Computed values

La-Pd-Zn compound La3Pd4Zn2 (C2/m)
functional: r2SCAN meta-GGA
Zn 3d PDOS per atom integrated over occupied states: 10
centre of gravity of the occupied Zn 3d states with respect to the Fermi energy: -7.36 eV